Relaxed structures from a DFT study of an N vacancy near the interface of Al2O3 on Al0.25Ga0.75N(0001)

They can include metastable forms and reference structures, such as a clean host or a free molecule. Learned potentials proposed many of the starting structures, and made any amorphous part.

A periodic cell (Al71Ga56H4N74O79, charge -4, net moment 1 μB), relaxed in r2SCAN:
284
Lattice="11.4785 0 0 -0.4415 11.47 0 -0.3357 -0.4538 23.5157" pbc="T T T"
N 7.817 5.486 0.022
N 8.702 2.386 0.121
N 2.493 3.987 0.117
N 0.782 10.068 0.071
N 0.322 1.677 0.227
N 10.923 4.781 0.175
N 4.703 6.285 0.19
N 6.908 8.6 0.185
N 6.534 0.162 0.274
N 1.723 7.061 0.301
N 10.021 7.82 0.349
N 3.938 9.322 0.271
N 9.107 10.911 0.333
Al 5.158 1.46 0.709
Ga 2.157 2.169 0.741
Ga 7.167 3.675 0.715
Ga 10.408 2.984 0.812
Ga 4.324 4.434 0.771
Ga 6.535 6.75 0.818
Ga 2.552 10.623 0.784
Ga 10.94 11.328 0.834
Al 8.267 0.727 0.909
Ga 1.205 5.23 0.861
Ga 9.506 5.967 0.866
Al 3.483 7.556 0.873
Ga 0.337 8.33 0.885
Ga 8.652 9.087 0.93
Al 5.66 9.855 0.883
N 5.136 1.307 2.582
N 2.134 2.161 2.705
N 4.336 4.498 2.694
N 6.494 6.926 2.743
N 3.383 7.562 2.749
N 2.53 10.66 2.732
N 8.275 0.553 2.761
N 10.441 2.936 2.754
N 1.218 5.278 2.799
N 9.553 5.978 2.808
N 0.381 8.284 2.818
N 8.743 9.058 2.839
N 5.65 9.921 2.76
N 10.956 11.356 2.771
Ga 6.375 3.461 3.031
Al 6.488 0.245 3.316
Al 3.482 0.951 3.311
Ga 2.618 3.962 3.339
Ga 4.78 6.256 3.338
Ga 3.874 9.37 3.346
Ga 0.342 1.702 3.368
Ga 8.561 2.431 3.448
Ga 10.9 4.711 3.409
Ga 7.694 5.461 3.439
Al 1.683 7.024 3.389
Ga 10.05 7.757 3.408
Ga 6.942 8.634 3.428
Ga 0.81 10.101 3.411
Ga 9.177 10.854 3.414
N 6.543 0.189 5.245
N 3.436 0.902 5.25
N 0.347 1.72 5.336
N 5.712 3.248 5.293
N 2.58 3.978 5.305
N 4.822 6.332 5.321
N 1.683 7.036 5.292
N 3.854 9.393 5.31
N 10.948 4.7 5.38
N 10.063 7.843 5.365
N 7.004 8.59 5.391
N 0.848 10.129 5.363
N 9.199 10.824 5.378
N 8.848 2.436 5.458
N 7.857 5.614 5.455
Ga 5.223 1.493 5.843
Ga 2.139 2.194 5.933
Ga 7.456 3.748 5.903
Ga 4.389 4.494 5.852
Ga 1.254 5.243 5.946
Al 6.547 6.833 5.946
Ga 3.455 7.58 5.912
Ga 0.371 8.33 5.948
Ga 5.644 9.897 5.915
Al 2.579 10.648 5.919
Ga -0.07 -0.078 5.972
Ga 8.303 0.667 5.954
Al 10.542 2.948 5.988
Ga 9.639 6.034 5.965
Al 8.754 9.082 5.952
N 4.291 4.507 7.841
N 6.539 6.831 7.846
N 2.59 10.614 7.833
N -0.035 -0.046 7.944
N 8.302 0.692 7.93
N 5.185 1.454 7.852
N 2.087 2.231 7.936
N 10.541 2.908 7.908
N 7.473 3.711 7.915
N 1.281 5.228 7.941
N 9.662 6.019 7.919
N 3.449 7.634 7.885
N 0.37 8.323 7.909
N 8.774 9.098 7.858
N 5.598 9.886 7.882
Ga 5.656 3.246 8.42
Ga 4.767 6.3 8.422
Ga 6.512 0.204 8.507
Ga 3.431 0.931 8.502
Al 8.774 2.451 8.458
Al 2.604 3.974 8.477
Ga 10.944 4.719 8.53
Ga 7.864 5.532 8.464
Ga 1.7 7.052 8.512
Ga 10.084 7.798 8.531
Ga 6.975 8.633 8.454
Al 3.874 9.385 8.475
Ga 0.835 10.102 8.543
Ga 9.216 10.886 8.517
Al 0.365 1.693 8.556
N 8.795 2.466 10.364
N 5.618 3.275 10.391
N 2.675 3.979 10.407
N 7.83 5.544 10.438
N 4.78 6.282 10.358
N 6.952 8.709 10.401
N 3.873 9.421 10.386
N 6.478 0.21 10.488
N 3.39 0.888 10.494
N 0.323 1.684 10.514
N 10.896 4.691 10.512
N 1.707 7.027 10.505
N 10.078 7.766 10.488
N 0.874 10.05 10.524
N 9.236 10.884 10.472
Ga 7.421 3.718 10.913
Ga 1.253 5.194 10.902
Ga 5.14 1.52 11.034
Al 4.399 4.563 10.993
Ga 6.521 6.869 10.955
Ga 3.506 7.6 10.978
Ga 8.763 9.111 11.011
Al 5.611 9.917 10.997
Ga 8.299 0.689 11.065
Ga 2.106 2.227 11.066
Al 10.473 2.927 11.052
Al 2.571 10.607 11.124
Ga -0.038 -0.179 11.194
Ga 9.558 6.006 11.189
Ga 0.359 8.259 11.163
H 8.328 0.705 12.603
O 1.168 4.969 12.743
O 6.599 7.333 12.738
O 5.359 9.901 12.746
O 7.335 3.363 12.768
O 4.734 4.755 12.776
O 3.879 7.483 12.794
O 9.064 8.964 12.848
O 4.74 2.021 12.877
O 10.412 2.956 12.893
O 2.606 10.797 12.937
O 1.881 2.406 13.009
O 8.989 6.101 13.04
O -0.239 10.714 13.012
O 0.231 7.873 13.09
Al 5.69 3.385 13.641
Al 8.157 7.641 13.562
Al 0.528 3.531 13.671
Al 5.328 8.279 13.699
Al 8.761 2.842 13.751
Al 3.984 6.033 13.807
Al 0.825 6.357 13.792
Al 4.187 10.72 13.837
Al 3.325 2.16 14.009
Al 10.576 9.191 13.954
Al 1.139 11.168 14.202
O 8.664 1.274 14.638
O -0.38 5.351 14.614
O 2.402 6.161 14.658
O 5.515 0.398 14.845
Al 9.318 5.694 14.815
O 6.96 8.551 14.768
O 4.144 3.516 14.89
O 5.098 6.766 14.929
O 4.25 9.292 14.871
O 3.064 0.714 15.049
O 0.416 0.815 15.048
O 9.58 7.598 15.009
O 6.67 2.903 15.111
O 9.009 3.941 15.066
O 0.753 9.669 15.145
O 9.467 10.191 15.133
Al 10.152 0.445 15.252
O 0.862 3.353 15.41
Al 7.018 1.083 15.455
O 7.502 5.832 15.563
Al 7.995 9.537 15.855
Al 6.499 7.227 16.025
Al 7.473 4.122 16.211
Al -0.123 4.733 16.335
Al 4.469 0.761 16.401
Al 2.35 6.342 16.423
O 7.238 10.997 16.415
Al 0.541 1.919 16.56
Al 4.333 3.837 16.641
Al 4.022 9.018 16.559
O 2.508 8.091 16.719
O 10.289 1.27 16.775
O 9.735 5.693 16.82
Al 0.982 9.102 16.781
O 0.734 6.136 16.879
Al 9.635 7.474 16.917
O 7.971 8.164 16.991
O 6.13 1.332 17.06
O 3.79 2.259 17.227
O 5.301 7.94 17.229
O 5.917 4.396 17.279
O 3.262 5.12 17.29
O 10.796 8.776 17.297
O 3.947 10.64 17.295
O -0.235 3.393 17.536
O 8.481 3.69 17.671
Al 7.145 0.277 17.947
O 1.452 1.285 17.985
Al 9.602 2.375 17.951
O 1.55 9.776 18.363
O 8.481 1.093 18.638
Al 9.068 5.246 18.551
O 9.711 7.15 18.861
Al 3.262 2.236 18.954
Al 5.048 7.576 18.955
Al 10.249 9.179 18.987
Al 1.5 -0.109 19.089
Al 5.886 4.564 19.122
O 5.882 10.693 19.097
O 2.059 3.617 19.157
Al 2.896 5.221 19.248
O 3.718 8.715 19.244
O 8.652 10.007 19.175
Al 4.064 10.544 19.225
O -0.659 10.899 19.167
Al 0.245 3.388 19.337
O 4.617 5.919 19.29
O 3.371 0.462 19.415
O 10.643 4.876 19.416
O 1.667 6.562 19.361
O 10.543 2.061 19.48
Al 1.927 8.358 19.545
Al 9.835 0.38 19.562
O 4.777 3.19 19.564
O 7.542 5.148 19.559
Al -0.206 6.57 19.703
Al 7.095 9.589 19.728
O 6.48 8.001 19.798
O 0.105 8.415 19.963
O 1.543 -0.396 20.996
O 6.755 2.036 21.106
O 3.177 2.148 21.218
O 0.504 3.575 21.206
O 3.033 5.015 21.163
O 3.943 10.512 21.181
O 9.281 0.507 21.274
O 5.799 4.715 21.335
Al 5.247 2.849 21.393
O 2.036 8.563 21.358
O 8.945 3.781 21.457
Al 7.594 5.058 21.544
O 10.782 6.267 21.459
O 7.22 9.674 21.487
Al 3.11 0.351 21.56
O 8.007 6.863 21.587
O 4.8 7.557 21.578
O 9.993 9.179 21.61
Al 0.449 9.489 21.654
Al 8.333 2.046 21.775
Al 2.191 3.547 21.772
Al 10.572 4.461 21.818
Al 6.606 7.992 21.784
Al 4.454 5.801 21.862
Al 3.652 8.913 21.938
Al 9.606 7.447 22.049
Al 8.729 10.39 22.045
H -0.038 1.206 22.721
H 6.262 -0.324 22.769
H 1.354 6.618 22.797
N 5.085 2.682 23.294
N 3.109 0.418 23.496

A periodic cell (Al71Ga56H4N74O79, charge -3), relaxed in r2SCAN:
284
Lattice="11.4785 0 0 -0.4415 11.47 0 -0.3357 -0.4538 23.5157" pbc="T T T"
N 8.807 2.348 0.061
N 2.493 3.997 0.096
N 7.823 5.438 0.1
N 0.799 10.075 0.071
N 0.38 1.66 0.191
N 10.944 4.803 0.152
N 4.706 6.301 0.193
N 6.916 8.59 0.198
N 6.55 0.176 0.307
N 1.736 7.081 0.3
N 3.953 9.335 0.269
N 9.115 10.912 0.349
N 10.03 7.822 0.359
Al 5.193 1.495 0.715
Ga 2.187 2.178 0.732
Ga 4.308 4.457 0.73
Ga 10.486 2.985 0.762
Ga 1.212 5.252 0.844
Ga 6.548 6.731 0.83
Ga 2.567 10.634 0.776
Ga 10.956 11.336 0.826
Al 8.297 0.763 0.908
Ga 7.291 3.588 0.872
Ga 9.521 5.961 0.885
Al 3.492 7.575 0.871
Ga 0.344 8.341 0.884
Ga 8.662 9.091 0.933
Al 5.677 9.857 0.881
N 5.196 1.448 2.651
N 2.189 2.168 2.701
N 10.656 2.963 2.69
N 4.186 4.567 2.667
N 2.561 10.696 2.733
N 8.271 0.723 2.78
N 1.205 5.334 2.785
N 9.547 6.003 2.819
N 6.524 6.838 2.759
N 3.391 7.597 2.752
N 0.384 8.313 2.819
N 8.731 9.111 2.845
N 5.67 9.939 2.763
N 10.963 11.367 2.766
Ga 5.838 3.506 3.123
Ga 8.717 2.734 3.247
Al 6.524 0.266 3.327
Al 3.506 0.976 3.329
Ga 2.518 3.988 3.338
Ga 4.768 6.287 3.338
Ga 3.887 9.393 3.348
Ga 0.409 1.691 3.358
Ga 10.909 4.748 3.383
Al 1.683 7.057 3.385
Ga 10.036 7.784 3.396
Ga 6.952 8.59 3.411
Ga 0.819 10.121 3.402
Ga 9.155 10.933 3.401
Ga 7.705 5.228 3.472
N 6.533 0.194 5.249
N 3.421 0.903 5.261
N 0.337 1.722 5.333
N 5.657 3.221 5.288
N 2.55 3.985 5.308
N 4.799 6.328 5.323
N 1.673 7.046 5.293
N 3.849 9.4 5.313
N 8.814 2.467 5.38
N 10.937 4.71 5.368
N 10.047 7.849 5.36
N 6.992 8.583 5.381
N 0.841 10.135 5.359
N 9.187 10.84 5.368
N 7.83 5.588 5.465
Ga 8.303 0.705 5.909
Ga 5.197 1.467 5.874
Ga 2.119 2.198 5.938
Ga 7.43 3.732 5.893
Ga 4.351 4.5 5.862
Ga 1.228 5.256 5.943
Ga 9.617 6.033 5.938
Al 6.535 6.825 5.928
Ga 3.442 7.588 5.909
Ga 0.353 8.337 5.935
Al 8.741 9.092 5.932
Ga 5.645 9.895 5.905
Al 2.566 10.648 5.92
Ga -0.081 -0.073 5.959
Al 10.511 2.955 5.95
N 4.274 4.505 7.838
N 6.523 6.83 7.834
N 8.761 9.1 7.844
N 2.575 10.614 7.835
N -0.047 -0.048 7.935
N 8.291 0.699 7.906
N 5.167 1.447 7.865
N 2.071 2.232 7.938
N 10.521 2.909 7.886
N 7.445 3.7 7.902
N 1.263 5.232 7.943
N 9.642 6.02 7.902
N 3.435 7.634 7.883
N 0.356 8.324 7.9
N 5.588 9.886 7.875
Al 8.756 2.452 8.445
Ga 5.636 3.243 8.421
Ga 7.845 5.526 8.438
Ga 4.756 6.301 8.414
Ga 6.964 8.631 8.44
Ga 6.509 0.202 8.497
Ga 3.411 0.929 8.505
Al 0.344 1.693 8.541
Al 2.585 3.975 8.473
Ga 10.92 4.72 8.508
Ga 1.685 7.057 8.502
Ga 10.066 7.798 8.51
Al 3.864 9.387 8.469
Ga 0.819 10.101 8.532
Ga 9.199 10.89 8.493
N 4.766 6.279 10.348
N 8.781 2.468 10.351
N 5.599 3.275 10.384
N 2.656 3.981 10.398
N 7.815 5.54 10.416
N 6.942 8.706 10.387
N 3.86 9.421 10.38
N 6.464 0.21 10.478
N 3.372 0.89 10.492
N 0.309 1.681 10.505
N 10.88 4.695 10.495
N 1.696 7.031 10.493
N 10.068 7.764 10.469
N 0.862 10.046 10.512
N 9.223 10.884 10.453
Ga 7.404 3.717 10.902
Ga 1.238 5.199 10.887
Ga 6.509 6.867 10.944
Ga 5.126 1.52 11.027
Al 10.458 2.928 11.042
Al 4.383 4.561 10.989
Ga 3.498 7.601 10.969
Ga 8.752 9.111 10.998
Al 5.602 9.915 10.99
Ga 8.287 0.689 11.054
Ga 2.09 2.23 11.062
Ga 0.344 8.259 11.146
Al 2.559 10.606 11.12
Ga -0.055 -0.184 11.178
Ga 9.54 6.006 11.165
H 8.329 0.694 12.589
O 1.161 4.977 12.722
O 6.598 7.328 12.723
O 5.351 9.904 12.737
O 7.319 3.362 12.752
O 4.715 4.75 12.77
O 3.874 7.486 12.78
O 9.063 8.956 12.827
O 4.723 2.019 12.862
O 10.397 2.961 12.875
O 2.598 10.796 12.929
O 1.87 2.415 12.991
O 8.998 6.096 13.011
O -0.243 10.707 12.985
O 0.232 7.867 13.059
Al 5.676 3.378 13.638
Al 8.159 7.634 13.55
Al 8.743 2.838 13.741
Al 0.509 3.546 13.663
Al 5.33 8.28 13.693
Al 3.981 6.039 13.798
Al 0.823 6.356 13.783
Al 4.179 10.718 13.837
Al 10.571 9.186 13.945
Al 3.308 2.158 14.005
Al 1.126 11.165 14.193
O 8.646 1.264 14.611
O -0.38 5.332 14.588
O 2.4 6.161 14.642
O 6.962 8.547 14.75
O 5.497 0.407 14.838
Al 9.32 5.685 14.801
O 4.138 3.501 14.889
O 5.099 6.766 14.915
O 4.254 9.29 14.865
O 3.045 0.715 15.043
O 0.394 0.813 15.014
O 9.592 7.59 14.981
O 6.67 2.902 15.095
O 9.008 3.934 15.05
O 0.741 9.658 15.123
O 9.459 10.186 15.113
Al 10.134 0.443 15.235
Al 7.008 1.079 15.447
O 0.864 3.347 15.392
O 7.504 5.83 15.53
Al 7.991 9.533 15.845
Al 6.505 7.222 16.014
Al 7.475 4.122 16.198
Al -0.12 4.73 16.325
Al 4.459 0.767 16.409
Al 2.352 6.347 16.41
O 7.231 10.992 16.4
Al 0.532 1.909 16.538
Al 4.327 3.834 16.64
Al 4.03 9.017 16.557
O 10.271 1.283 16.746
O 2.512 8.094 16.699
O 9.736 5.687 16.8
O 0.728 6.149 16.84
Al 0.984 9.101 16.769
Al 9.644 7.467 16.903
O 7.976 8.15 16.966
O 6.131 1.33 17.053
O 5.309 7.934 17.221
O 3.797 2.263 17.255
O 5.917 4.4 17.262
O 3.26 5.125 17.28
O 10.798 8.774 17.28
O 3.953 10.64 17.289
O -0.225 3.392 17.524
O 8.481 3.693 17.66
Al 7.147 0.271 17.938
O 1.426 1.243 17.931
Al 9.601 2.375 17.941
O 1.557 9.77 18.351
O 8.485 1.087 18.624
Al 9.071 5.246 18.55
O 9.716 7.145 18.843
Al 3.33 2.252 19.013
Al 5.063 7.575 18.953
Al 10.254 9.175 18.972
Al 1.507 -0.108 19.067
Al 5.908 4.569 19.104
O 5.889 10.688 19.095
O 2.083 3.607 19.158
Al 2.902 5.227 19.241
O 3.727 8.713 19.238
O 8.655 9.994 19.152
Al 4.071 10.543 19.221
O -0.65 10.886 19.163
Al 0.257 3.382 19.322
O 4.63 5.915 19.285
O 1.67 6.564 19.34
O 3.377 0.463 19.404
O 10.654 4.876 19.404
Al 9.844 0.368 19.539
O 10.546 2.058 19.465
Al 1.932 8.36 19.537
O 4.827 3.196 19.592
O 7.548 5.149 19.559
Al -0.202 6.572 19.694
Al 7.104 9.59 19.735
O 6.494 7.998 19.803
O 0.109 8.415 19.956
O 1.556 -0.393 20.995
O 6.785 2.038 21.123
O 9.3 0.483 21.244
O 3.183 2.149 21.203
O 0.509 3.575 21.188
O 3.04 5.026 21.157
O 3.952 10.516 21.178
Al 5.305 2.874 21.436
O 5.813 4.729 21.375
O 10.789 6.277 21.448
O 2.043 8.562 21.352
O 8.958 3.794 21.45
O 7.236 9.663 21.496
Al 3.124 0.354 21.559
Al 7.6 5.037 21.591
O 8.008 6.836 21.625
O 4.808 7.564 21.58
O 10.002 9.174 21.622
Al 0.456 9.492 21.646
Al 8.38 2.039 21.746
Al 2.194 3.552 21.749
Al 10.585 4.473 21.798
Al 6.614 7.984 21.79
Al 4.459 5.812 21.862
Al 3.658 8.918 21.932
Al 9.613 7.444 22.058
Al 8.741 10.393 22.055
H 0.035 1.167 22.686
H 6.262 -0.301 22.8
H 1.368 6.647 22.795
N 5.114 2.702 23.336
N 3.152 0.429 23.511

A periodic cell (Al71Ga56H4N74O79, charge -2, net moment 1 μB), relaxed in r2SCAN:
284
Lattice="11.4785 0 0 -0.4415 11.47 0 -0.3357 -0.4538 23.5157" pbc="T T T"
N 7.827 5.49 0.03
N 2.493 3.994 0.115
N 10.933 4.797 0.145
N 0.779 10.088 0.068
N 0.316 1.69 0.214
N 8.669 2.433 0.176
N 4.708 6.28 0.202
N 6.91 8.584 0.204
N 6.53 0.16 0.304
N 1.729 7.078 0.294
N 10.027 7.851 0.336
N 3.94 9.325 0.268
N 9.089 10.94 0.353
Al 5.144 1.444 0.675
Ga 2.15 2.174 0.727
Ga 4.307 4.439 0.747
Ga 10.419 3.013 0.799
Ga 7.162 3.722 0.793
Ga 1.207 5.248 0.834
Ga 9.537 5.995 0.838
Ga 6.552 6.729 0.818
Ga 2.548 10.618 0.771
Ga 10.935 11.344 0.828
Al 8.26 0.764 0.928
Al 3.491 7.56 0.862
Ga 0.343 8.348 0.871
Ga 8.655 9.102 0.925
Al 5.665 9.838 0.879
N 5.125 1.305 2.608
N 2.144 2.158 2.699
N 10.508 2.975 2.736
N 4.341 4.454 2.705
N 3.427 7.543 2.746
N 2.546 10.652 2.728
N 8.244 0.737 2.794
N 1.269 5.295 2.778
N 9.693 6.066 2.773
N 6.591 6.727 2.769
N 0.42 8.314 2.807
N 8.734 9.109 2.839
N 5.683 9.874 2.763
N 10.947 11.371 2.768
Ga 5.88 3.148 3.059
Al 6.508 0.203 3.33
Al 3.444 0.924 3.322
Ga 2.591 3.957 3.339
Ga 4.803 6.235 3.34
Ga 3.886 9.358 3.345
Ga 0.346 1.709 3.36
Ga 10.965 4.746 3.388
Ga 7.967 5.294 3.377
Al 1.706 7.038 3.38
Ga 10.088 7.829 3.396
Ga 6.972 8.534 3.413
Ga 0.811 10.119 3.405
Ga 9.143 10.935 3.403
Ga 8.601 2.7 3.461
N 6.532 0.178 5.244
N 5.686 3.228 5.221
N 3.422 0.896 5.251
N 0.334 1.723 5.331
N 2.566 3.973 5.302
N 4.815 6.313 5.313
N 1.682 7.037 5.285
N 3.851 9.386 5.305
N 8.825 2.455 5.448
N 10.951 4.706 5.365
N 7.842 5.571 5.385
N 10.058 7.848 5.356
N 7.003 8.566 5.374
N 0.84 10.132 5.358
N 9.185 10.837 5.364
Ga 8.296 0.678 5.936
Ga 5.205 1.467 5.855
Ga 2.121 2.19 5.936
Ga 7.433 3.739 5.91
Ga 4.365 4.487 5.853
Ga 1.247 5.25 5.945
Ga 9.627 6.031 5.933
Al 6.551 6.807 5.912
Ga 3.453 7.574 5.906
Ga 0.367 8.331 5.94
Al 8.748 9.087 5.934
Ga 5.647 9.875 5.905
Al 2.57 10.638 5.92
Ga -0.08 -0.077 5.963
Al 10.533 2.957 5.977
N 5.176 1.452 7.84
N 4.286 4.497 7.825
N 6.541 6.817 7.815
N 8.768 9.098 7.841
N 2.583 10.61 7.83
N -0.043 -0.049 7.934
N 8.295 0.695 7.913
N 2.077 2.228 7.931
N 10.532 2.91 7.897
N 7.45 3.705 7.897
N 1.273 5.228 7.937
N 9.644 6.017 7.889
N 3.447 7.626 7.873
N 0.366 8.319 7.899
N 5.596 9.878 7.868
Al 8.764 2.45 8.449
Ga 5.643 3.24 8.429
Ga 4.77 6.295 8.406
Ga 6.972 8.623 8.438
Ga 6.509 0.197 8.495
Ga 3.42 0.927 8.498
Al 0.353 1.69 8.549
Al 2.594 3.971 8.47
Ga 10.93 4.724 8.514
Ga 7.854 5.526 8.456
Ga 1.697 7.053 8.503
Ga 10.074 7.796 8.51
Al 3.871 9.379 8.466
Ga 0.825 10.1 8.534
Ga 9.207 10.885 8.504
N 4.777 6.279 10.338
N 8.788 2.468 10.351
N 5.61 3.272 10.382
N 2.665 3.981 10.393
N 7.823 5.54 10.422
N 6.949 8.702 10.382
N 3.866 9.417 10.372
N 6.466 0.208 10.47
N 3.38 0.891 10.483
N 0.317 1.681 10.506
N 10.888 4.699 10.495
N 1.704 7.03 10.489
N 10.074 7.763 10.466
N 0.865 10.047 10.509
N 9.228 10.884 10.457
Ga 7.414 3.716 10.908
Ga 1.248 5.2 10.89
Ga 5.133 1.518 11.029
Al 10.467 2.93 11.043
Al 4.393 4.563 10.985
Ga 6.515 6.866 10.95
Ga 3.506 7.598 10.968
Ga 8.757 9.109 11
Al 5.606 9.911 10.988
Ga 8.289 0.688 11.057
Ga 2.099 2.23 11.063
Ga 0.352 8.259 11.145
Al 2.565 10.603 11.113
Ga -0.048 -0.182 11.184
Ga 9.549 6.009 11.173
H 8.317 0.694 12.593
O 1.171 4.986 12.724
O 6.603 7.335 12.726
O 5.35 9.904 12.732
O 7.334 3.366 12.753
O 4.735 4.76 12.756
O 3.879 7.481 12.777
O 9.069 8.96 12.828
O 4.734 2.024 12.858
O 10.408 2.969 12.876
O 2.6 10.79 12.916
O 1.876 2.422 12.991
O 9.004 6.104 13.013
O -0.24 10.721 12.992
O 0.237 7.874 13.056
Al 5.689 3.387 13.631
Al 8.161 7.642 13.555
Al 8.758 2.846 13.745
Al 0.517 3.558 13.668
Al 5.329 8.285 13.693
Al 3.988 6.034 13.8
Al 0.832 6.367 13.785
Al 4.179 10.726 13.831
Al 10.575 9.192 13.948
Al 3.318 2.169 13.996
Al 1.138 11.164 14.192
O 8.671 1.276 14.621
O -0.371 5.342 14.591
O 2.406 6.171 14.647
O 5.526 0.403 14.826
Al 9.327 5.696 14.802
O 6.964 8.557 14.753
O 4.143 3.533 14.862
O 5.102 6.771 14.917
O 4.249 9.298 14.863
O 3.075 0.704 15.015
O 0.423 0.81 15.045
O 9.597 7.598 14.987
O 6.676 2.91 15.094
O 9.016 3.946 15.053
O 0.744 9.656 15.125
O 9.467 10.194 15.116
Al 10.155 0.448 15.251
Al 7.029 1.086 15.445
O 0.867 3.356 15.4
O 7.512 5.843 15.531
Al 7.996 9.543 15.846
Al 6.506 7.232 16.015
Al 7.481 4.133 16.195
Al -0.118 4.742 16.329
Al 4.486 0.762 16.377
Al 2.353 6.356 16.415
O 7.249 11.006 16.411
Al 0.543 1.928 16.552
Al 4.338 3.856 16.614
Al 4.025 9.028 16.554
O 2.509 8.104 16.715
O 10.294 1.285 16.767
O 9.739 5.694 16.808
O 0.729 6.16 16.849
Al 0.979 9.108 16.774
Al 9.643 7.476 16.909
O 6.137 1.338 17.047
O 7.978 8.165 16.974
O 3.796 2.267 17.172
O 5.304 7.947 17.221
O 5.92 4.416 17.253
O 3.256 5.124 17.28
O 10.791 8.79 17.293
O 3.944 10.654 17.29
O -0.222 3.407 17.535
O 8.482 3.699 17.661
Al 7.148 0.285 17.942
Al 9.602 2.381 17.949
O 1.476 1.304 17.978
O 1.545 9.792 18.358
Al 9.065 5.251 18.549
O 8.48 1.103 18.641
Al 3.255 2.239 18.879
O 9.71 7.144 18.85
Al 5.05 7.585 18.947
Al 10.245 9.203 18.979
Al 1.495 -0.094 19.087
Al 5.879 4.561 19.098
O 5.88 10.706 19.095
O 2.069 3.614 19.17
Al 2.9 5.228 19.246
O 3.718 8.726 19.247
O 8.649 10.018 19.202
Al 4.063 10.56 19.22
O -0.665 10.921 19.167
Al 0.25 3.39 19.333
O 4.62 5.927 19.287
O 3.372 0.491 19.431
O 10.635 4.872 19.439
O 1.661 6.57 19.351
O 10.547 2.068 19.476
O 4.766 3.195 19.535
Al 1.922 8.369 19.538
Al 9.826 0.399 19.582
O 7.531 5.144 19.559
Al -0.209 6.58 19.699
Al 7.084 9.606 19.744
O 6.473 8.015 19.808
O 0.095 8.431 19.961
O 1.543 -0.369 20.997
O 6.715 2.016 21.146
O 0.511 3.565 21.204
O 3.028 5.031 21.168
O 3.946 10.522 21.184
O 9.263 0.535 21.302
O 3.259 2.174 21.293
Al 5.205 2.84 21.398
O 5.785 4.701 21.354
O 2.028 8.58 21.354
Al 3.123 0.363 21.545
O 8.929 3.775 21.462
Al 7.581 5.053 21.531
O 10.782 6.283 21.455
O 7.208 9.679 21.51
O 8.003 6.86 21.592
O 4.798 7.558 21.595
O 9.988 9.207 21.622
Al 0.443 9.511 21.643
Al 8.294 2.062 21.807
Al 2.198 3.554 21.759
Al 10.568 4.466 21.776
Al 6.603 7.989 21.785
Al 4.455 5.804 21.861
Al 3.649 8.919 21.927
Al 9.604 7.465 22.033
Al 8.716 10.409 22.057
H -0.039 1.216 22.709
H 6.269 -0.332 22.798
H 1.361 6.642 22.79
N 5.107 2.688 23.351
N 3.107 0.417 23.501
